## gaseous GeHMe2, name: hydridodimethylgermanium
binary-encounter-Bethe (BEB) theory on Hartree-Fock orbitals with an ωB97M-V threshold results
remark: not checked against measurements
Maxwellian electron-impact ionization rate coefficient at Te = 2 eV: 5.4e-16 m³/s
Maxwellian electron-impact ionization rate coefficient at Te = 3 eV: 3.2e-15 m³/s
Maxwellian electron-impact ionization rate coefficient at Te = 5 eV: 1.7e-14 m³/s
Maxwellian electron-impact ionization rate coefficient at Te = 10 eV: 7.8e-14 m³/s

## gas-phase protolysis Ni(CH2CHCH2)Cp + N2H4 → Ni(NH2NH)Cp + CH3CHCH2
PBE0-D3(BJ)//ωB97X-D3(BJ) results
remark: the same calculation in ωB97M-V missed its lab check on activation energies
enthalpic barrier at 298 K from infinitely separated reactants along the singlet reaction path: 58.0 kJ/mol

## a-InGaZnO4 at a low density of 5.53 g/cm³, In atom (bonded to 6 O; 3.96 Å from the defect) at an O vacancy holding one H (charge -1; as H on metal; the missing O was bonded to 1 In and 2 Zn; nearest metals Zn at 1.2 Å, In at 1.9 Å, Zn at 2.1 Å, Ga at 3.1 Å and Zn at 3.7 Å)
DFT (r2SCAN) results
remark: not checked against measurements; a learned potential made the glass; metals trap two of the electrons, and in HSE06 such forms are almost never as stable as charge +1; includes a lasting rearrangement of the glass; without the cell's charged background, about 0.2 eV higher per unit of positive charge; with the core hole its sign may differ
ΔEB(In 1s, initial state) with respect to the pristine-film In average: -0.21 eV
initial-state contribution to the In 1s binding energy shift, referenced to the same atom with no defect present: -0.21 eV

## Ir-Al compound IrAl [Pm-3m, #221], (110) antiphase boundary, displacement vector 1/2[1-11], after lateral sliding from the ideal structure, 3% compressive strain normal to the plane, including work against that constant stress
DFT (r2SCAN) results
remark: this method missed its lab check
fault energy per unit area: 836 mJ/m²

## second transition state in the aqueous cleavage of the Zn-O bond of Zn(OH)(H2O)2-OZn(OH)(H2O)2 (a cluster model of an oxide of In, Ga, Zn or Sn, such as IGZO or ITO) by HCl, 3 further explicit waters, etchant at 1 mol/L, its parts already together, a path on which the metal first binds the new group; at this point: Zn-O forms and Zn-O breaks
B3LYP-D4/C-PCM results
internuclear distance of the scissile Zn–O bond to the leaving group: 2.570 angstrom
magnitude of the imaginary wavenumber: 123 cm-1
interatomic distance r(Zn-O) for the developing bond: 2.119 angstrom
entering group–reaction centre–leaving group angle: 64 deg

## isolated TiO2(001) slab of 6 cation layers cleaved from bulk anatase (I41/amd), 2×2 lateral supercell (A = 57 Å²), top and bottom surfaces each carrying 6 HF
LDA on r2SCAN+rVV10 geometries results
remark: not checked against measurements; some molecules are loosely bound and turn easily; sensitive to the arrangement of H
magnitude of the vacuum-level step across the film: 0.00 eV

## beta-silicon nitride, Si-site P, charge -2, spin 1/2, about C1 symmetry, nucleus: Si with 4 N at 1.72 to 1.75 Å, 2.89 Å from the atom with the most spin, mean of 2 alike
PBEsol on HSE06 geometries results
remark: this charge is never the stable one; the isotropic part lacks core polarization
isotropic hyperfine interaction with the ²⁹Si nucleus: -38.1 MHz
²⁹Si anisotropic HFCC A_aniso (A∥ = A_iso + 2A_aniso): -2.04 MHz

## pristine copper (111) substrate, C atom (in C5H5Mg; bonded to H, 2 C and Mg; one of 5 alike) of reacted MgCp2 (split into C5H5Mg (on Cu) and C5H5 (on Cu)), adsorbate coverage of 1.14 per nm²
PBEsol ΔSCF on r2SCAN+rVV10 geometries results
remark: not checked against measurements; other products may be lower; a charge-transfer final state, so the main line may lie higher
core-level C 1s binding-energy shift (relative to C bonded to H, 2 C and Mg in gaseous MgCp2, after adding the adsorbate-free surface's work function): -0.59 eV

## TaZn2 [P63/mmc], r2SCAN structure
r2SCAN + spin-orbit coupling + Boltzmann transport with a constant mean free path results
remark: the same calculation in r2SCAN missed its lab check; the mean Hall coefficient's sign depends on the scattering that is assumed
ordinary RH at 295 K (H ∥ a, low-field limit, negative if electron-like): 6.81 ×10⁻¹⁰ m³/C
ordinary weak-field Hall coefficient at 295 K with the field along the c axis (negative for electron-like carriers): -4.17 ×10⁻¹⁰ m³/C
ordinary Hall coefficient R0 in the weak-field limit at 295 K, averaged over directions (negative for electron-like carriers): 3.15 ×10⁻¹⁰ m³/C

## organosilicate glass (SiCOH) with one methyl group to three Si (modelled as Si30C10O55H30), reaction Si-O + H2O → Si-OH + H-O of one molecule with one Si-O bond, at one 1.62 Å bond picked as typical, with the attacked Si bonded to 4 O, and the leaving O to 2 Si at an angle of 132° to the bond
r2SCAN+rVV10 results
remark: the glass is a bond-switching model
ΔZPE of the pre-reaction complex (vs. free molecule + bare glass): 0.08 eV
zero-point energy correction to the transition-state energy relative to the free gas and the empty glass: 0.03 eV
zero-point vibrational energy correction to the reaction energy (isolated molecule and bare glass as reactants): 0.10 eV

## aluminum oxide (Al2O3) [R-3c, #167], corundum structure, uniaxial tension along [10-10], all other stress components relaxed
DFT (PBEsol) results
remark: not checked against measurements
engineering strain at the peak of the tensile stress–strain curve: 11.5 %

## P-4m2 phase of Si3Ge in which boron substitutes for 4.17% of the silicon atoms (1.5×10²¹ dopants per cm³), ordered alloy, periodic array of neutral dopants, site beside 4 Si, at the undoped r2SCAN lattice, site symmetry -42m, no spin-orbit coupling
TASK on r2SCAN geometries results
remark: not checked against measurements; another form is close in energy, and other methods may prefer it
energy of the conduction valley at 0.33 of the way from Γ to Z relative to the band edge (undoped host): 0.254 eV
change on doping in the energy of the conduction valley at 0.33 of the way from Γ to Z relative to the band edge: 0.086 eV